Simulation summary

crystal  space group  functional  remark  conduction-band effective mass [m0]
Be3 Se5 Zn2  R3m, no. 160  PBEsol  -  0.37
Hg3 K3 Rb3 Se2 Te1  Imm2, no. 44  r²SCAN  doubtful  0.46
Mg4 S1 Se4 Sn1  R3m, no. 160  r²SCAN  -  0.30
LiIrS2  P-3m1  PBEsol  doubtful  0.42
ordered SrS0.75Se0.25  Pm-3m, no. 221  mBJ  -  0.48
Mg3SeTe2  I-4m2  GLLB-SC  -  0.25
Li1 Se2 Y1  P3m1, no. 156  MS2  -  0.80
Li1 Lu1 Te2  R-3m, no. 166  HSE06  -  0.36
Zn3S2Te  P3m1  WC  doubtful: the gap is so narrow that the bands may be inverted  0.10
Ag2 In3 Li1 O6  C2/m, no. 12  PBEsol  -  0.41
LiIBr2  P63/mmc  HISS  -  0.36
Cu2 La1 Lu1 O2 Te2  P4mm, no. 99  r²SCAN  -  1.30
Li2 Mg1 Se4 Zr1  P2/m, no. 10  HLE16  doubtful  0.64
Ba1 O6 Pt1 W1  P312, no. 149  r²SCAN  doubtful  2.36
As1 Rb1 Sn1  R3m, no. 160  HSE06  -  0.10
Ba1 Na2 Si1 Te4  I-42m, no. 121  SCAN  -  0.38